Task: estimate the hybrid DFT (HSE06) result for SrCu₃O₄ (P4/mmm).
Answer: largest atomic spin magnetic moment 0.758 μB

Task: estimate the MACE-MPA-0 (machine-learned potential) result for LuMn₂Sb₂ (P3̄m1).
Answer: B_0 52 GPa

Task: estimate the r2SCAN+D3(BJ) result for Nb₄S₅Se₃ (Cm).
Answer: average DOS within approximately ±0.4 eV of the Fermi level 0.638 states/eV per atom

Q: What does DFT (r2SCAN) give for SrPdO₃ (P6₃mc)?
A: The formation energy per atom is -1.60 eV/atom.